Calculated properties

transition-state theory on r2SCAN+rVV10 run on methylated a-SiO₂ slab modeling SiOCH, bearing 2.8 Si-CH₃ groups and 1.4 OH groups per nm², reaction tBuCOOH → O2CtBu* + H* (by O-H scission, opening one of the surface's Si-O bonds; tBuCOOH = pivalic acid), 1.45 nm² cell, gas at 10 Pa (remark: this method missed its lab check on sticking probabilities; one patch of a glass that a learned potential made; the product can fall back, so it assumes a further step that takes 1 s; the slab may have a lower form; with estimated vibrations) finished: base-10 logarithm of the per-site net rate in s⁻¹ at 150 °C, assuming no competing reactions = -5.9, base-10 logarithm of the per-site net rate in s⁻¹ at 250 °C, assuming no competing reactions = -7.4, base-10 logarithm of the per-site net rate in s⁻¹ at 350 °C, assuming no competing reactions = -8.6, base-10 logarithm of the per-site net rate in s⁻¹ at 450 °C, assuming no competing reactions = -9.4
transition-state theory on optB88-vdW//r2SCAN+rVV10 run on bare W(110), reaction HfCp(NMe2)3 → Hf(C5H5)(NMe2)2* + NMe2* (HfCp(NMe2)3 = (cyclopentadienyl)tris(dimethylamido)hafnium) at a full inhibitor layer of hexanethiol (bound by HexSH → C6H13S* + ½ H2; 6.1 per nm²), 1.48 nm² cell, gas at 10 Pa (remark: not checked against measurements; a structure isn't fully relaxed; a surface atom is drawn up, over an unknown barrier; from a constrained structure, not a true saddle; the final products' energy is unknown; with estimated vibrations) finished: base-10 logarithm of the per-site net rate in s⁻¹ at 150 °C, assuming no competing reactions = -122.1, base-10 logarithm of the per-site net rate in s⁻¹ at 250 °C, assuming no competing reactions = -100.1, base-10 logarithm of the per-site net rate in s⁻¹ at 350 °C, assuming no competing reactions = -85.2
transition-state theory on optB88-vdW//r2SCAN+rVV10 run on Ru (0001), bare, reaction HfCp(NMe2)3 → C11H22HfN3* + H* (by C-H scission; HfCp(NMe2)3 = (cyclopentadienyl)tris(dimethylamido)hafnium) at a full inhibitor layer of benzenethiol (bound by PhSH → C6H5* + S* + ½ H2; 1.9 per nm²), less one molecule per cell,, 1.57 nm² cell, gas at 10 Pa (remark: not checked against measurements; assumes that the H is carried off; with estimated vibrations) finished: base-10 logarithm of the per-site net rate in s⁻¹ at 150 °C, assuming no competing reactions = 4.0, base-10 logarithm of the per-site net rate in s⁻¹ at 250 °C, assuming no competing reactions = 4.0, base-10 logarithm of the per-site net rate in s⁻¹ at 350 °C, assuming no competing reactions = 3.1
transition-state theory on r2SCAN+rVV10 run on OH- and NH-terminated β-Si₃N₄(0001) (6.0 OH/nm², 6.0 NH/nm²), reaction O-H* + Ru(tmm)(CO)3 → O-Ru(CO)3(tmm·H)* (Ru(tmm)(CO)3 = tricarbonyl(trimethylenemethane)ruthenium) at a full inhibitor layer of bis(dimethylamino)dimethylsilane (bound by SiMe2(NMe2)2 + H* → SiC4H12N* + C2H7N; 2.0 per nm²), less one molecule per cell,, 1.50 nm² cell, gas at 10 Pa (remark: not checked against measurements; the product can fall back, so it assumes a further step that takes 1 s; the slab has a lower form; with estimated vibrations) finished: base-10 logarithm of the per-site net rate in s⁻¹ at 150 °C, assuming no competing reactions = -10.2, base-10 logarithm of the per-site net rate in s⁻¹ at 250 °C, assuming no competing reactions = -10.2, base-10 logarithm of the per-site net rate in s⁻¹ at 350 °C, assuming no competing reactions = -10.9